TiAs in P63/mmc
functional: r²SCAN-L
N(E) within ~0.2 eV of EF: 0.512 states/eV per atom

Ba1 Ge1 Sb1 in P-6m2
functional: HSE06
atomic volume: 33.2 Å³ per atom